Simulation summary

formula, space group, experimental value, functional, remark, heat of formation [eV per atom]
hexagonal CrAu₂, No. 194, -, DFT-PBEsol, not the ground state, 0.3
tetragonal Y₂ZrZn, No. 99, -, r²SCAN+SOC, -, -0.1
cubic PdAgZnIn, No. 216, -, DFT-PBEsol, -, -0.3
tetragonal AgAlSiTe₄, No. 82, -, DFT-PBEsol, -, -0.2
Cd3S2Te, I-4m2, -, DFT-PBEsol, -, -0.5
α-germanium(IV) nitride, -, Ge3N4 (phase not stated): formation enthalpy = -61.9 kJ/mol (298 K), DFT-PBEsol, doubtful: two programs disagree under PBEsol, -0.2
Ba5SrZn2, I4/mmm, -, DFT (r2SCAN), -, -0.1
TiHf2S2Se4, C2, -, BEEF-vdW, -, -1.3